DFT results

1. GdBeB in #194: r²SCAN formation energy -0.18 eV per atom
2. Hf6Re in P63/mmc: r²SCAN formation energy -0.01 eV per atom